Simulation summary

With ωB97M-V//ωB97X-D3(BJ), we obtain for the gas-phase dissociation SbEt⁻ → Sb⁻ + C2H5 (remark: not checked against measurements) an energy change on dissociation at 0 K of 1.93 eV.

Calculations on the gas-phase dissociation SnMe3(OiPr)⁺ → SnMe2(OiPr)⁺ + CH3 with ωB97M-V//ωB97X-D3(BJ) (remark: not checked against measurements) yield an energy change on dissociation at 0 K of 0.96 eV.

With ωB97M-V//ωB97X-D3(BJ), we obtain for the gas-phase reaction AsI⁻ → As⁻ + I (remark: not checked against measurements) an energy change on dissociation at 0 K of 2.73 eV.

Calculations on the gas-phase dissociation GeF4(py)⁺ (in loosely held pieces) → GeF3(py) + F⁺ (py: pyridine) with ωB97M-V//ωB97X-D3(BJ) (remark: not checked against measurements) yield an energy change on dissociation at 0 K of 12.98 eV.

Calculations on the gas-phase dissociation GeCl4(py)⁻ (in loosely held pieces) → GeCl3(py)⁻ (as loosely held pieces) + Cl (py: pyridine) with ωB97M-V//ωB97X-D3(BJ) (remark: not checked against measurements) yield an energy change on dissociation at 0 K of 1.79 eV.

With ωB97M-V//ωB97X-D3(BJ), we obtain for the dissociation of ZrCl(NH2)3⁺ into ZrCl(NH2)2⁺ and NH2 in the gas phase (remark: not checked against measurements) an energy change on dissociation at 0 K of 2.01 eV.

Calculations on the gas-phase dissociation GaH(NMe3)⁺ → GaH + NMe3⁺ with ωB97M-V//ωB97X-D3(BJ) (remark: not checked against measurements) yield an energy change on dissociation at 0 K of 1.59 eV.

Calculations on the gas-phase process InH2(OH2)⁻ → InH2⁻ + H2O (parent anion made up of loosely bound fragments) with ωB97M-V//ωB97X-D3(BJ) (remark: not checked against measurements) yield an energy change on dissociation at 0 K of 0.51 eV.

Calculations on the gas-phase dissociation Mo(CO)3(PMe3)⁻ → Mo(CO)3⁻ + PMe3 with ωB97M-V//ωB97X-D3(BJ) (remark: not checked against measurements) yield an energy change on dissociation at 0 K of 1.51 eV.

With ωB97M-V//ωB97X-D3(BJ), we obtain for the gas-phase dissociation WF2(OH)⁺ → WF(OH)⁺ + F (remark: not checked against measurements; a ground state's spin is unsure; spin-contaminated) an energy change on dissociation at 0 K of 5.47 eV.

With ωB97M-V//ωB97X-D3(BJ), we obtain for SiH3O neutral loss (AlH(OSiH3)⁻ → AlH⁻, gas phase) (remark: not checked against measurements) an energy change on dissociation at 0 K of 5.48 eV.

With ωB97M-V//ωB97X-D3(BJ), we obtain for the gas-phase dissociation PHMe⁻ → PH⁻ + CH3 (remark: not checked against measurements) an energy change on dissociation at 0 K of 2.77 eV.